Computed values

r2SCAN predicts that antiperovskite CCo3Mg (element: C) has a mean C 1s core-level shift due to screening of -1.24 eV.